Simulation summary

At the HSE06 on r2SCAN geometries level, phosphorus on the silicon sublattice at the Si core of a basal 90° Shockley partial in hexagonal SiC (P6$_3$mc) (4H polytype, Burgers vector 1/3⟨1-100⟩, line along ⟨11-20⟩, glide plane (0001), core structure: glide set, with the single-period reconstruction, one defect per 12.3 Å of line) (remark: the same calculation in r2SCAN missed its lab check in Si) shows a segregation energy to the dislocation for charge state +1, sign chosen so that positive means attraction of 0.55 eV.

At the HSE06 on r2SCAN geometries level, interstitial K at the perfect screw dislocation in cubic Si (Fd$\bar{3}$m) (Burgers vector 1/2⟨110⟩, line along ⟨110⟩, core structure: glide set, reconstructed with a double period, one defect per 15.4 Å of line) (remark: the same calculation in r2SCAN missed its lab check; the core shifts or is rebuilt, so it depends on the defects' spacing) shows a dislocation binding energy for a Fermi level 0.22 eV above the valence band maximum, positive if attractive of 5.01 eV and a dislocation binding energy for a Fermi level 0.95 eV above the valence band maximum, positive if attractive of 4.86 eV.

According to r²SCAN, S_P substitutional defect at a 30° Shockley partial with P core in cubic InP (F$\bar{4}$3m) (Burgers vector 1/6⟨112⟩, line along ⟨110⟩, glide plane (111), core structure: glide set, with its core atoms paired along the line, one defect per 16.7 Å of line) (remark: this method missed its lab check in Si; includes the potential of a charged line, which depends on the cell) has a segregation energy to the dislocation for charge state +1, sign chosen so that positive means attraction of 0.04 eV.